Calculated properties

Formula; Case; Functional; Remark; Core-level O 1s binding energy (from the vacuum level of the adsorbate-free surface, calibrated to one measured line) [eV]; Core-level O 1s binding-energy shift (relative to the substrate's own line) [eV]; Initial-state part of the O 1s shift (relative to the substrate's own line) [eV]; Final-state (screening) part of the O 1s shift (relative to the substrate's own line) [eV]
a-SiO2 functionalized with OH at 4.1 groups/nm²; "surface O atom (bonded to H and Si, and to Ti of the adsorbate; donating an H bond to O; 0.6 Å below the adsorbate-free surface's top heavy atom) beside intact adsorbed TiF4, coverage 0.69 per nm²"; r2SCAN ΔSCF on r2SCAN+rVV10 geometries; "its lab check passed, but had no case like this; one small patch, and a learned potential made the glass; the surface is metastable, as it has a lower form"; 538.56; 0.35; 0.06; 0.29